Compound; System; Method; Remark; Result
m-HfO2(010) between W(110) electrodes; "W atom (bonded to 10 W at 2.64 to 3.15 Å and 1 Hf at 3.18 Å; 3.8 Å from the defect's centre; in the electrode's outer plane) at C on O's site (1.4 Å outside the electrode's outer plane) in a stack"; LAK ΔSCF on r²SCAN geometries; "atoms' shifts narrowly missed their lab check; one small model of the interface; atoms move off their sites"; "core-level W 4f7/2 binding energy (from the Fermi level, calibrated to one measured line) 30.56 eV; core-level W 4f binding-energy shift (relative to the mean line inside the electrode without the defect) -0.51 eV"
amorphous In-Ga mixed oxide with a molar In-to-Ga ratio of 1:2; "Ga atom (bonded to 5 O; 2.96 Å from the defect) at interstitial H (charge -1; as a hydroxyl; nearest metals Ga at 2.4 Å, Ga at 2.6 Å, In at 2.7 Å, Ga at 2.9 Å and In at 2.9 Å)"; LAK on r²SCAN geometries; "such values missed their lab check; a learned potential made the glass; metals trap two of the electrons, and in HSE06 such forms are almost never as stable as charge +1; includes a lasting rearrangement of the glass"; quadrupole coupling C_Q of ⁷¹Ga 15.2 MHz